DFT (r2SCAN) run on Rb2NaNbO4 (space group I-42m) finished: computed smallest direct gap = 3.963 eV
DFT (LDA) run on ZrSnO4 (space group No. 119), biaxially strained by +2.4% in the (001) plane finished: computed smallest direct gap = 3.283 eV
HSE06+D3(BJ) run on TiPt2S3Se3 (space group No. 8), -2.25% equibiaxial strain in (001), other strain components zero finished: computed smallest direct gap = 1.157 eV
hybrid DFT (HSE06) run on PtZr2S3Se3 (space group No. 156) finished: computed smallest direct gap = 1.702 eV
hybrid DFT (HSE06) run on potassium metaaluminate (space group No. 33), lattice parameters set to AgAlO2 values finished: computed smallest direct gap = 6.228 eV
DD-r2SCANH run on defect chalcopyrite zinc indium telluride finished: computed smallest direct gap = 1.916 eV; vs expt.: smallest direct gap = 1.87 eV (reflectivity)
PBEsol+U run on Mg2Zn4S5Se (space group No. 156) finished: computed smallest direct gap = 1.710 eV
HSEsol run on Sc6YInO12 (space group No. 148), lattice parameters set to Sc6YGaO12 values finished: computed smallest direct gap = 6.263 eV